ωB97M-V/C-PCM//B3LYP-D4 gives the aqueous cleavage of the Si-O bond of Si(OSiH3)F2-OSiH3 (a cluster model of SiO2) by two HF (3 further explicit waters, etchant at 1 mol/L, its parts already together, associative path) (remark: this method missed its lab check; in ωB97M-V/SMD it lies below a neighboring minimum, so is no barrier from that side) a Gibbs free energy of TS2 (2 H transfers) relative to the separated reactants at 25 °C of 49.8 kJ/mol.
HSE06 on r2SCAN+rVV10 geometries gives P21/c monoclinic HfO₂ with cation-site Nb (6.25%) and anion-site N (3.12%) (zero pressure, one Hf₃₀Nb₂O₆₂N₂ SQS) (remark: not checked against measurements) an E_HOMO − E_HOMO(polar Pca2_1 phase), anion-aligned of -0.08 eV and a conduction-band offset relative to the polar Pca21 phase (anion-aligned) of -0.12 eV.
r2SCAN+rVV10 gives the reaction O-H* + Hf(MeCp)2Me2 → O-Hf(MeCp)2Me* + CH4 (Hf(MeCp)2Me2 = dimethylbis(methylcyclopentadienyl)hafnium) on amorphous SiO2 with 4.1 OH per nm² (1.45 nm² cell) (remark: this method missed its lab check on barriers; one patch of a glass that a learned potential made; the slab has a lower form) a barrier height measured from the adsorbed state of 0.53 eV and a transition-state energy referenced to the reactants at infinite separation of -0.52 eV.
r2SCAN predicts that a Zn atom (bonded to 4 O; 3.83 Å from the defect) at an O vacancy holding one H (charge -1; as H on metal; the missing O was bonded to 2 In and 2 Ga; nearest metals Ga at 1.8 Å, Ga at 2.3 Å, In at 2.5 Å, Zn at 3.4 Å and In at 3.5 Å) in amorphous InGaZnO4 (cooled at 270 K/ps) (remark: such values missed their lab check; a learned potential made the glass; the structure isn't a minimum in HSE06; it may ionize in a larger cell; metals trap two of the electrons, and in HSE06 such forms are almost never as stable as charge +1; includes a lasting rearrangement of the glass) has an electric quadrupole interaction constant C_Q(⁶⁷Zn) of 17.6 MHz and a η (EFG) of 0.65.
LDA gives the 4-formula-unit SrTiO₃ perovskite supercell with 1 Ce substituted for Ti (stress-free, space group P1, pseudocubic axes a ≤ b ≤ c) (remark: the same calculation in r2SCAN+rVV10 missed its lab check; the cell is polar, so this may be a frozen ferroelectric's response; omits the quantum motion that keeps real SrTiO3 non-polar) a soft-mode wavenumber along a of 192 cm⁻¹, a b-axis soft-mode frequency of 78 cm⁻¹, a soft-mode frequency along the c axis of 78 cm⁻¹, a soft-mode fraction of the ionic dielectric constant along a of 0.25, a Δε_soft/ε_ion along b of 0.11 and a proportion of the ionic dielectric response along c arising from the soft phonon of 0.25.
transition-state theory on optB88-vdW//r2SCAN+rVV10 predicts that Mo(CO)6 adsorbed on a full inhibitor layer of trimethoxy(propyl)silane (bound by Si(nPr)(OMe)3 → SiC5H13O2* + CH2O* + ½ H2; 2.0 per nm²) on clean W(110) (1.48 nm² surface unit cell) (remark: not checked against measurements; with estimated vibrations) has an activation energy of non-dissociative desorption at 250 °C (Arrhenius) of 0.69 eV, a decadic logarithm of the molecular desorption rate constant in s⁻¹ at 150 °C of 8.2, a decadic logarithm of the molecular desorption rate constant in s⁻¹ at 250 °C of 9.8 and a decadic logarithm of the molecular desorption rate constant in s⁻¹ at 350 °C of 10.8.
transition-state theory on HSE06-D3(BJ)//r2SCAN+rVV10 gives the reaction WCl5 → WCl4* + Cl* on OH-terminated amorphous HfO₂ (6.7 OH nm⁻²) (10 Pa gas pressure, 1.19 nm² cell) (remark: r2SCAN+rVV10 missed its lab check on sticking probabilities; a higher saddle may lie on the way; includes a rearrangement of the surface; one patch of a glass that a learned potential made; other bonds change too; the product can fall back, so it assumes a further step that takes 1 s) a log10 of net reaction events per site per second at 150 °C, disregarding competing reactions of 4.1, a log10 of net reaction events per site per second at 250 °C, disregarding competing reactions of 4.1, a log10 of net reaction events per site per second at 350 °C, disregarding competing reactions of 4.0 and a log10 of net reaction events per site per second at 450 °C, disregarding competing reactions of 3.9.
r2SCAN+rVV10//rev-vdW-DF2 predicts that HN(CH₃)₂ adsorbed on the Co(0001) surface (remark: the same calculation in rev-vdW-DF2 missed its lab check on binding energies) has an adsorption free energy in the harmonic approximation at 200 °C and 10 Pa of 0.05 eV, an adsorption free energy in the harmonic approximation at 300 °C and 10 Pa of 0.30 eV and an adsorption free energy in the harmonic approximation at 400 °C and 10 Pa of 0.55 eV.